First-principles data

GGA-PBEsol predicts that the ZrPd2Cu (0 0 1) surface (Pmmn, #59) (9.7 Å thick layer) has a specific surface energy of 2.01 J/m^2.
r2SCAN+D3(BJ) gives Sb2Se2Te (C2/m, #12) a compression modulus of 34 GPa.